Calculated properties

Within r2SCAN, SrCuTeF (P4/nmm, tetragonal) is found to have a calculated density of 5.98 g cm⁻³, an energy relative to the most stable decomposition products of 6 meV per atom and a cohesive energy Ec of 4.33 eV per atom. Within r2SCAN, CaLaTc4Si4 (Cmmm, orthorhombic) is found to have a calculated density of 6.34 g cm⁻³, an energy relative to the most stable decomposition products of 25 meV per atom, a cohesive energy Ec of 5.53 eV per atom and a density of states at the Fermi energy of 0.71 per eV per atom. KSr2NF2 (P-3m1, trigonal) was studied in r²SCAN+rVV10, where its calculated density equals 3.98 g cm⁻³, its energy relative to the most stable decomposition products equals 2 meV per atom and its cohesive energy Ec equals 4.30 eV per atom. Within r2SCAN, LaTh4Ni2 (Cmmm) (no spin) is found to have a calculated density of 10.50 g cm⁻³, a cohesive energy Ec of 5.45 eV per atom and a density of states at the Fermi energy of 1.346 per eV per atom. Within r2SCAN, BaHo2NiO5 (Immm, orthorhombic) is found to have a calculated density of 8.32 g cm⁻³ and an energy relative to the most stable decomposition products of 9 meV per atom. Within r²SCAN+rVV10, KAsF6 (P-3) is found to have a calculated density of 2.86 g cm⁻³ and a cohesive energy Ec of 3.82 eV per atom. TlTmO2 (R-3m, rhombohedral) was studied in r2SCAN, where its calculated density equals 10.36 g cm⁻³. Within r2SCAN, K2PbF6 (P31c, trigonal) is found to have a calculated density of 4.39 g cm⁻³, an energy relative to the most stable decomposition products of 12 meV per atom and a cohesive energy Ec of 3.70 eV per atom. Li2ZnMo2N4 (R-3m, rhombohedral) was studied in PBEsol, where its calculated density equals 6.61 g cm⁻³. Within r2SCAN, Na3Ir(NO2)6 (R-3m, rhombohedral) is found to have a calculated density of 3.33 g cm⁻³, an energy relative to the most stable decomposition products of 72 meV per atom and a cohesive energy Ec of 4.08 eV per atom. Within r2SCAN, PbAs (Fm-3m, cubic) is found to have a calculated density of 8.91 g cm⁻³, an energy relative to the most stable decomposition products of 107 meV per atom, a cohesive energy Ec of 2.83 eV per atom and a density of states at the Fermi energy of 0.38 per eV per atom. InSn2Br5 (I4/mcm, tetragonal) was studied in r²SCAN+rVV10, where its calculated density equals 5.12 g cm⁻³, its energy relative to the most stable decomposition products equals 0 meV per atom and its cohesive energy Ec equals 2.94 eV per atom. Sr2YSbO6 (R-3, rhombohedral) was studied in r2SCAN, where its calculated density equals 5.68 g cm⁻³, its energy relative to the most stable decomposition products equals 7 meV per atom and its cohesive energy Ec equals 5.67 eV per atom. Within r2SCAN, LiSrFe4P4 (P4/mmm, tetragonal) is found to have a calculated density of 4.89 g cm⁻³, an energy relative to the most stable decomposition products of 58 meV per atom, a cohesive energy Ec of 4.16 eV per atom and a density of states at the Fermi energy of 0.37 per eV per atom. Within r2SCAN, Mn2AgAu (I4/mmm, tetragonal) is found to have a calculated density of 10.45 g cm⁻³, an energy relative to the most stable decomposition products of 92 meV per atom, a cohesive energy Ec of 3.35 eV per atom and a density of states at the Fermi energy of 0.35 per eV per atom. orthorhombic NaTaO3 (Pnma) was studied in r2SCAN, where its calculated density equals 7.15 g cm⁻³, its energy relative to the most stable decomposition products equals -56 meV per atom and its cohesive energy Ec equals 6.41 eV per atom. When it is measured, the density is 7.127 g/cm³ (single crystal).